Computed values

crystal & symmetry & system & method & near-Fermi-level density of states (DOS, window half-width ≈ 0.2 eV) [states/eV per atom] \\
\hline
La5NiTe2 & Pbam & (010) surface, 18.8 Å film & HSEsol & 0.849 \\
ScRhAs & Pnma & (001)-oriented surface, 3.7 Å thick film & SG4 & 0.559 \\
RhInBi & F$\bar{4}$3m & (110)-oriented surface, 16.0 Å thick film & DFT (PBEsol) & 0.487 \\
RhAl$_{3}$ & P6$_{3}$/mmc & (0001)-oriented surface, 15.5 Å thick film & r2SCAN meta-GGA & 0.444 \\